With r2SCAN+rVV10, we obtain for a single Cr adatom on W(110) (remark: functionals disagree on its spin) a distance to the nearest W atom (at its lowest site) of 2.60 Å, a height above the clean surface's outermost atom (at its lowest site) of 2.03 Å, a Bader charge (at its lowest site) of 0.34 e and a magnitude of its Hirshfeld spin moment (at its lowest site) of 3.87 μB.